Calculated properties

Compound, Case, Method, Remark, Net spin on all the Br atoms [electrons], Net spin on all the Hf atoms [electrons], Net spin on all the O atoms [electrons]
monoclinic HfO2, "Br atom occupying an O lattice site, charge state +2, total spin 1/2, O site with CN = 3 (avg. O–Hf 2.08 Å), point group ≈ C1", r²SCAN on HSE06 geometries, this charge is never the stable one, 0.29, 0.00, 0.72